formula	space group	case	method	remark	result
polar orthorhombic (Pca21) HfO2 with Gd on 6.25% of the cation sites and compensating vacancies on 1.56% of the O sites	-	(111) film at +2% biaxial strain, one quasi-random Hf30Gd2O63 cell	r2SCAN+rVV10	-	effective coordination of Hf atoms 6.6
interstitial O near the interface of amorphous Al2O3 on amorphous InGaZnO4	-	3.0 Å into the amorphous InGaZnO4 from interface 2, bonded to 1 In + 1 O + 1 Zn at charge 0, bonded to 1 Al + 2 In + 1 Zn at charge -2	HSE06	one site in one model; a metastable level; includes a wider rearrangement of the stack; not converged with the cell's size; its depth differs with its charge; this method missed its lab check; includes rebonding	energy of the vertical -1 → -2 charge transition level measured from the valence band edge of amorphous InGaZnO4 3.02 eV; E(q = -2, geometry of q = -1) − E(q = -2, relaxed geometry) 1.93 eV; configuration-coordinate difference ΔQ between the -1 and -2 charge states 8.7 amu^½ Å
GaN	-	Pd_Ga, charge +1, spin 1, about C3v symmetry, nucleus: Ga with 4 N at 1.93 to 1.94 Å, 3.24 Å from the atom with the most spin, mean of 6 alike	HSE06	the isotropic part lacks core polarization	smallest-magnitude principal value of the ⁶⁹Ga hyperfine tensor -12.7 MHz; middle principal value of A(⁶⁹Ga) by magnitude -15.5 MHz; ⁶⁹Ga A-tensor eigenvalue of largest magnitude -17.4 MHz
gas-phase dissociation SeH(NHtBu) → Se(NHtBu) + H	-	-	CCSD(T)//ωB97X-D3(BJ)	not checked against measurements	bond dissociation energy at 0 K 2.76 eV
O vacancy with 2 La occupying the place of 2 neighboring Hf in the interfacial region of amorphous HfO2 on amorphous SiO2	-	1.2 Å from interface 1 on the amorphous HfO2 side	r2SCAN	one site in one model; a nearby site is lower; a lower state of another sort isn't counted; a lower structure may be missing; not checked against measurements	passivation reaction energy (negative if exothermic) exchanging atoms with double hcp La and hcp Hf (Fermi level at mid-gap of amorphous HfO2) -1.79 eV
BAs (F-43m) with Be on 3.12% of the B sites (1.1×10²¹ cm⁻³)	-	periodic array of neutral dopants, at the undoped r2SCAN lattice, no spin-orbit coupling	HSE06 on r2SCAN geometries	this method missed its lab check	computed ΔE_g on doping (host-like band edges) -0.088 eV
gas-phase dissociation NbCl5(PMe3)⁺ → NbCl5⁺ + PMe3	-	-	ωB97M-V//ωB97X-D3(BJ)	not checked against measurements	ΔE_diss(0 K) 2.76 eV
gas-phase protolysis TaH3Cp2 + PH3 → TaH3(PH2)Cp + CpH	-	-	transition-state theory with Eckart tunneling on PW6B95-D3(BJ)//ωB97X-D3(BJ)	the same calculation in ωB97M-V missed its lab check on rates	log10 of the bimolecular rate constant in cm³/(molecule·s) at 100 °C (high-pressure limit) -45.5; log10 of the bimolecular rate constant in cm³/(molecule·s) at 200 °C (high-pressure limit) -38.6; log10 of the bimolecular rate constant in cm³/(molecule·s) at 300 °C (high-pressure limit) -34.1; log10 of the bimolecular rate constant in cm³/(molecule·s) at 400 °C (high-pressure limit) -30.9
monoclinic HfO2	-	Nb_Hf-Sr_Hf associate, charge 0, spin 1/2, about C1 symmetry, nucleus: Nb with 7 O at 1.83 to 2.27 Å, part of the defect, 3.87 Å from the atom with the most spin	DD-PBE0 on HSE06 geometries	not checked against measurements; this charge is never the stable one	⁹³Nb quadrupolar coupling constant (C_Q) 84.5 MHz
the reaction Al(CH3)* → Al* + CH3* on Al-terminated D023-ZrAl3(110)	-	-	harmonic transition-state theory on optB88-vdW//rev-vdW-DF2	the same calculation in rev-vdW-DF2 missed its lab check on barriers	log10(k_f/s⁻¹) at 200 °C 3.6; log10(k_f/s⁻¹) at 300 °C 5.1; log10(k_f/s⁻¹) at 400 °C 6.1; log10 of the backward rate constant in site⁻¹ s⁻¹ at 300 °C and unit coverages 6.1
alpha-quartz SiO2	-	B_Si-Cu_i associate, M_tot = 1 μ_B at q = -1, M_tot = 0 μ_B at q = -2, metastable state at q = -1	DD-r2SCAN	it has rearranged away from the named sites; one charge is never the lowest (negative U); such barriers missed their lab check, and real ones can be far lower	Marcus barrier for electron capture in charge state -1 1.45 eV
Lu-doped layered hexagonal GaN (33.3% of cation sites, layers held flat)	-	-3% biaxial strain relative to the wurtzite phase's (0001) plane, one Ga32Lu16N48 SQS cell	PBEsol	not checked against measurements	lattice parameter a 3.258 Å; lattice constant c 5.841 Å
Hf	No. 194	palladium interstitial migration	optB86b-vdW on r2SCAN geometries	the same calculation in r2SCAN missed its lab check	highest transition-state energy, with the substitutional dopant as the zero of energy 2.42 eV
(111) face of germanium capped with hydrogen atoms	-	reaction GaCH3(g) + H* → GaH(CH3)* (insertion in a surface bond) at a surface Ge atom, 1.25 nm² surface cell	transition-state theory on r2SCAN+rVV10	not checked against measurements	base-10 logarithm of the per-site rate (s⁻¹, per free site) of barrier crossing from the gas at 1 Torr and 300 °C 0.6; base-10 logarithm of the per-site rate (s⁻¹, per free site) of barrier crossing from the gas at 1 Torr and 400 °C 0.9; base-10 logarithm of the per-site rate (s⁻¹, per free site) of barrier crossing from the gas at 1 Torr and 500 °C 1.1; common logarithm of the rate constant in s⁻¹ for the adsorbed reactant to cross the barrier at 300 °C 8.3; common logarithm of the rate constant in s⁻¹ for the adsorbed reactant to cross the barrier at 400 °C 8.8; common logarithm of the rate constant in s⁻¹ for the adsorbed reactant to cross the barrier at 500 °C 9.2
Ge dangling bond with mixed back-bonding (two O, one Ge) near GeO2-covered Ge(001), model 2	-	1.1 Å into the amorphous GeO2 from interface 1, total charge 0, reaction: Ge-H + H2O → Ge-OH + H2	HSE06	one path at one site in one model; an end point may not be fully relaxed; more than one step, with one saddle converged; the path dips below its end; not checked against measurements	E_a,rev 0.97 eV
O₂Si≡Si• centre near the SiO2/Si(110) interface	-	1.4 Å into the amorphous SiO2 from interface 1, total charge 0, reaction: Si-Cl + H2O → Si-OH + HCl	HSE06	one path at one site in one model; not checked against measurements	energy of the reaction's starting structure, taking the isolated uncharged passivated site plus H2O in vacuum as zero -0.07 eV; FS energy vs. lone neutral passivated center and H2O(g) -0.07 eV
Si–O bond cleavage in the silicon oxynitride cluster model Si(NH2)3-OSiH3 by H2F3⁻ in aqueous solution	-	associative pathway, 3 additional explicit waters, etchant concentration 1 mol/L	ωB97M-V/C-PCM//B3LYP-D4	this method missed its lab check; the change with temperature is unreliable; probably overstates the barrier, as another protonated group would leave first	log10 of the Eyring rate constant per bond (s⁻¹) at 80 °C and 1 M etchant 1.4
antiparallel ZnBr2/ZrSe2 heterobilayer (CdI2-type ZnBr2 on top) in AbC AcB stacking	-	atomic planes listed from the bottom, A/B/C for anions, layers strained to share one in-plane unit cell	optB86b-vdW	not checked against measurements	valence band maximum with respect to the top-surface vacuum level -5.542 eV; vacuum-aligned CBM (top-side vacuum reference) -5.173 eV
MgZnO2	Pmc21	P on Mg's site, an ordered alloy	r2SCAN	-	closest phosphorus–oxygen distance, charge state +3 1.56 Å; displacement of P from the lattice site in charge state +3 0.06 Å; closest phosphorus–oxygen distance, charge state +1 1.64 Å; displacement of P from the lattice site in charge state +1 0.09 Å
RuAl (CsCl prototype), Σ5 (210)[001] symmetric tilt GB, P on Al site	-	solute concentration at the boundary of 1 atom/1.19 nm²	PBEsol	not checked against measurements	change in ideal work of separation per segregant atom, Rice-Wang thermodynamic model, segregant remaining at its as-fractured site (negative if embrittling) 0.50 eV
a-InGaO (In:Ga = 1:1)	-	In atom (with a share of the trapped electrons; neighbours O at 2.09, 2.14 and 2.15 Å; nearest metal Ga at 2.60 Å; 1.66 Å from the defect) at an O vacancy with one H 2.1 Å away (charge -1; as H on metal; the missing O was bonded to 3 Ga; the metals nearest to the vacant site are Ga at 1.7 Å, In at 1.7 Å, Ga at 2.7 Å, Ga at 3.3 Å and Ga at 3.4 Å)	HSE06 on r2SCAN geometries	such values missed their lab check, which had only other elements; a learned potential made the glass; metals trap two of the electrons, and in HSE06 such forms are almost never as stable as charge +1; includes a lasting rearrangement of the glass	¹¹⁵In quadrupolar coupling constant C_Q 239 MHz; quadrupolar asymmetry parameter η_Q 0.57
a-InGaO (In:Ga = 3:1)	-	O atom (neighbours In at 2.06 Å (which has 5 O), In at 2.09 Å (6 O), In at 2.11 Å (5 O)), quenched sample no. 6, free of defects, convolved with a 1 eV broadening function, energies calibrated on the observed peak of ZnO	r2SCAN with a full core hole	such values missed their lab check; a learned potential made the glass	O K-edge absorption onset at a cross section of 0.25 Mb 531.52 eV; intensity-weighted mean energy of the O K-edge absorption (528–548 eV) 538.19 eV; energy of the 1st of 2 peaks in the oxygen K-edge X-ray absorption spectrum 533.4 eV; O K-edge absorption peak energy (2nd of 2 peaks) 536.9 eV
a-InGaO (In:Ga = 1:5)	-	O atom (bonded to 1 In and 2 Ga; 2.68 Å from the defect) at an O vacancy (charge +2; the missing O was bonded to 3 Ga; nearest metals Ga at 2.1 Å, Ga at 2.3 Å, Ga at 2.7 Å, Ga at 2.7 Å and Ga at 3.8 Å)	r2SCAN	not checked against measurements; a learned potential made the glass; without the cell's charged background, about 0.2 eV higher per unit of positive charge; with the core hole its sign may differ	initial-state O 1s binding energy relative to the average for oxygen in the defect-free film 0.09 eV; initial-state ΔBE(O 1s) vs. the same atom without the defect 0.18 eV
Nb self-diffusion along the Σ5 (210)[001] symmetric tilt grain boundary in bcc Nb	-	-	RPBE	the same calculation in r2SCAN missed its lab check; may depend on the cell's width	Q = E_f + E_m along [1-20] (E_f = 0 if no defect must form) 2.28 eV; activation energy in the easiest direction minus the bulk value -2.42 eV
AlN	-	Be_Al-Y_Al associate, charge 0, spin 1/2, about C1 symmetry, nucleus: Al with 4 N at 1.85 to 1.92 Å, 1.92 Å from the atom with the most spin	HSE06	-	aluminum-27 nuclear quadrupole coupling eQV_zz/h -5.80 MHz; electric field gradient asymmetry parameter 0.72; site spin magnetisation (Voronoi-cell integration) -0.003 electrons; PAW-sphere s spin population of the atom -0.003 electrons; l = 1 component of the spin population in the atom's PAW sphere -0.005 electrons; d contribution to the site's PAW-sphere spin magnetisation 0.003 electrons
the gas-phase protolysis RuH(O)F3 + H2 → RuH2(O)F2 + HF	-	-	transition-state theory with Eckart tunneling on PW6B95-D3(BJ)//ωB97X-D3(BJ)	the same calculation in ωB97M-V missed its lab check on rates; a species has a lower, rearranged form	log10 of the bimolecular rate constant in cm³/(molecule·s) at 100 °C (high-pressure limit) -27.0; log10 of the bimolecular rate constant in cm³/(molecule·s) at 200 °C (high-pressure limit) -23.9; log10 of the bimolecular rate constant in cm³/(molecule·s) at 300 °C (high-pressure limit) -21.8; log10 of the bimolecular rate constant in cm³/(molecule·s) at 400 °C (high-pressure limit) -20.3
θ-TaN(0001) capped by a complete NH layer in place of the next N plane	-	reaction N-H* + MoO2Cl2 → N-MoO2Cl* + HCl (first ligand exchange), 0.89 nm² surface cell	rev-vdW-DF2//r2SCAN+rVV10	r2SCAN+rVV10 missed its lab check on barriers; a higher saddle may lie on the way; a lower path may exist; its electronic state is in doubt	saddle-point energy relative to the separated reactants 0.38 eV
a-InZnO (In:Zn = 1:3)	-	O atom (bonded to 1 In and 3 Zn; 2.73 Å from the defect) at interstitial H (charge -1; as H on metal; nearest metals Zn at 1.5 Å, Zn at 1.8 Å, Zn at 2.1 Å, Zn at 2.7 Å and Zn at 3.1 Å)	r2SCAN	not checked against measurements; a learned potential made the glass; usually not the lowest form at this charge; without the cell's charged background, about 0.2 eV higher per unit of positive charge; with the core hole its sign may differ	initial-state O 1s binding energy relative to the average for oxygen in the defect-free film 0.05 eV; initial-state ΔBE(O 1s) vs. the same atom without the defect -0.15 eV
monoclinic ZrO2	-	Mo_Zr, most stable geometry for each charge state	r2SCAN	not checked against measurements	lowest eigenvalue of the elastic dipole tensor in charge state +2, with the Fermi level at the VBM (positive for lattice expansion) -12.5 eV; median eigenvalue of P_ij for q = +2 and E_F = E_v (positive = lattice expansion) -5.4 eV; largest principal value of the elastic dipole tensor in charge state +2 with the Fermi level at the VBM (positive for lattice expansion) -1.3 eV
a-InZnO (In:Zn = 2:1)	-	O atom (bonded to 4 In; to 3 In without the defect; 2.52 Å from the defect) at an O vacancy holding two H (charge 0; as two H on metals; the missing O was bonded to 3 In and 1 Zn; nearest metals In at 2.0 Å, In at 2.1 Å, In at 2.4 Å, Zn at 2.7 Å and In at 3.3 Å)	LAK on r2SCAN geometries	such values missed their lab check; a learned potential made the glass	NQCC C_Q for ¹⁷O 2.54 MHz
interstitial H in non-crystalline In-Ga oxide of metal ratio In:Ga = 2:1	-	simulation cell of 180 atoms, sample ID 4	r2SCAN + transition-state theory	a learned potential made the glass; the activation energy is too high, to judge by measurements	log₁₀ D_q (cm² s⁻¹), q = +1, at 100 °C -18.3; log₁₀ D_q (cm² s⁻¹), q = +1, at 200 °C -14.9; log₁₀ D_q (cm² s⁻¹), q = +1, at 300 °C -12.7
Al(CH3)Cl* → AlCl* + CH3* on Al-terminated NiAl(100)	-	-	rev-vdW-DF2	this method puts whole depositions too far uphill	reaction energy with each species adsorbed separately -0.46 eV